Calculated properties

Formula & Method & Remark & log10(k$_{f}$/s⁻¹) at 200 °C, per site at unit coverages & log10(k$_{f}$/s⁻¹) at 300 °C, per site at unit coverages & log10(k$_{f}$/s⁻¹) at 400 °C, per site at unit coverages & Common logarithm of the rate constant of the back reaction in s⁻¹ per site, at 300 °C and unit coverages \\
\hline
reaction Ru(EtCp)2* + O* → Ru(cyclo[C(CH2CH2)CHCHCHCH])(EtCp)* + OH* on Ru(10-11) & harmonic transition-state theory on optB88-vdW//rev-vdW-DF2 & the same calculation in rev-vdW-DF2 missed its lab check on barriers & -3.8 & -1.0 & 0.9 & -16.7 \\